DFT results

Within r2SCAN+rVV10, a surface N atom (bonded to 2 H and Si, and to Hf of the adsorbate; 0.1 Å above the adsorbate-free surface's top heavy atom) beside intact adsorbed HfF4 on amorphous Si3N4 bearing 4.3 NH2 groups and 4.3 NH groups per square nanometer (adsorbed at an areal density of 0.86/nm²) (remark: one small patch, and a learned potential made the glass; the surface is metastable, as it has a lower form) is found to have a r(N-H) of 1.02 Å, a r(N-Si) of 1.78 Å and a r(N_surf–Hf_ads) of 2.37 Å.